Simulation summary

MoGeAs [#12], (10-1) surface plane; DFT-r2SCAN; WF: 4.69 eV
Ca3Au [#62], (021) surface plane; DFT-r2SCAN; WF: 2.85 eV
Zr2CoSi2 [#12], (20-1) surface plane; r²SCAN+rVV10; WF: 3.34 eV
α-ThSi2-type lanthanum disilicide [#141], (100) surface plane; DFT-r2SCAN; WF: 3.50 eV
B20 rhodium monogermanide [#198], (210) surface plane; DFT-r2SCAN; WF: 4.73 eV
PrGeBi [#63], (130) surface plane; r²SCAN+rVV10; WF: 3.70 eV
Ti4N5 [#87], (100) surface plane; DFT-r2SCAN; WF: 4.29 eV
Hf2N [P42/mnm], (211) surface; r²SCAN+rVV10; WF: 3.46 eV
Ta4NiB [P4/nbm], (001) surface, no spin; DFT-r2SCAN; WF: 4.61 eV
PaPt2Al [#194], (10-13) surface plane; DFT-r2SCAN; WF: 3.73 eV
Eu3InN [#221], (110) surface plane; DFT-r2SCAN; WF: 2.28 eV
Pd6Ag5Sn [#10], (20-1) surface plane; RPBE; WF: 4.49 eV
Sc2OsRh [Fm-3m], (110) surface; DFT-PBEsol; WF: 4.20 eV
BiCo2O6 [#162], (10-11) surface plane; r²SCAN+rVV10; WF: 6.56 eV
SrRh3Zn2 [P6/mmm], (30-31) surface; r²SCAN+rVV10; WF: 3.87 eV
NbNiSi [#62], (210) surface plane, no spin; DFT-r2SCAN; WF: 4.60 eV